First-principles data

Sb<sub>0.46</sub>Se<sub>0.41</sub>Ge<sub>0.13</sub> glass was studied in r2SCAN+rVV10 (remark: a learned potential made the glass), where its mass per unit volume equals 5.349 g/cm3, its Young's modulus of elasticity equals 24.1 GPa, its mean coordination number (MCN) equals 2.82, its bond length (mean) equals 2.670 Å and its energy of formation equals -0.0658 eV/atom.
Within DFT-r2SCAN, Nb<sub>0.28</sub>Hf<sub>0.22</sub>Te<sub>0.5</sub>O<sub>2.14</sub> glass (remark: a learned potential made the glass) is found to have a static k value of 20.4.
Se<sub>0.632</sub>As<sub>0.19</sub>Te<sub>0.178</sub> glass was studied in r2SCAN+D3 (remark: a learned potential made the glass), where its ΔE<sub>f</sub> equals 0.0378 eV/atom.
amorphous Hf51Al34La15 oxide was studied in DFT-r2SCAN (remark: a learned potential made the glass), where its static k value equals 16.8.
Hf<sub>0.5</sub>Si<sub>0.36</sub>Ti<sub>0.14</sub>O<sub>x</sub> glass was studied in r2SCAN with HSE06's shift (remark: a learned potential made the glass), where its calculated Tauc gap equals 4.44 eV and its refractive index n at λ = 633 nm equals 1.872.
Si<sub>0.9</sub>Ba<sub>0.1</sub>O<sub>1.9</sub> glass was studied in r2SCAN+rVV10 (remark: a learned potential made the glass), where its mass per unit volume equals 2.676 g/cm3, its Young's modulus of elasticity equals 59.5 GPa, its mean cationic coordination number ⟨CN⟩ equals 4.28, its bond length (mean) equals 1.813 Å and its energy of formation equals -3.01 eV/atom.
amorphous Hf oxide was studied in r2SCAN+rVV10 (remark: a learned potential made the glass), where its mass per unit volume equals 9.479 g/cm3, its Young's modulus of elasticity equals 154 GPa, its mean cationic coordination number ⟨CN⟩ equals 6.46, its bond length (mean) equals 2.105 Å and its energy of formation equals -3.72 eV/atom.
Within r2SCAN+rVV10, aluminum silicon boron magnesium oxynitride glass (Si/(Al+Si+B+Mg) = 0.31, B/(Al+Si+B+Mg) = 0.16, Mg/(Al+Si+B+Mg) = 0.15, N/(N+O) = 0.3) (remark: a learned potential made the glass) is found to have a bond length (mean) of 1.769 Å and an energy of formation of -2.40 eV/atom.
Mg<sub>0.46</sub>Si<sub>0.38</sub>Sc<sub>0.16</sub>O<sub>1.46</sub> glass was studied in DFT-r2SCAN (remark: a learned potential made the glass), where its ΔE<sub>f</sub> equals -3.062 eV/atom.
Si<sub>0.85</sub>Sr<sub>0.15</sub>O<sub>1.85</sub> glass was studied in DFT-HSE06 (remark: a learned potential made the glass), where its calculated E<sub>gap</sub> (incl. tail states) equals 5.48 eV.
Se<sub>0.64</sub>In<sub>0.19</sub>Si<sub>0.17</sub> glass was studied in r2SCAN with HSE06's shift (remark: a learned potential made the glass), where its refractive index n at λ = 1550 nm equals 2.359.
In<sub>0.52</sub>Ge<sub>0.27</sub>Sn<sub>0.13</sub>Ga<sub>0.08</sub>O<sub>1.7</sub> glass was studied in r2SCAN with HSE06's shift (remark: a learned potential made the glass), where its refractive index n at λ = 633 nm equals 2.006.
Within r2SCAN with HSE06's shift, Te<sub>0.53</sub>Ge<sub>0.32</sub>Se<sub>0.15</sub> glass (remark: a learned potential made the glass) is found to have a refractive index n at λ = 1550 nm of 4.076.
amorphous W42Mo31Si27 was studied in DFT-r2SCAN (remark: a learned potential made the glass), where its mass per unit volume equals 12.51 g/cm3, its mean coordination number (MCN) equals 12.5, its bond length (mean) equals 2.807 Å and its energy of formation equals 0.0833 eV/atom.
amorphous Hf55Si45 oxynitride with 28% N was studied in r2SCAN with HSE06's shift (remark: a learned potential made the glass), where its calculated Tauc gap equals 4.26 eV and its refractive index n at λ = 633 nm equals 2.018.
Within r2SCAN with HSE06's shift, Ge<sub>0.49</sub>Te<sub>0.37</sub>Si<sub>0.14</sub> glass (remark: a learned potential made the glass) is found to have a refractive index n at λ = 1550 nm of 4.340.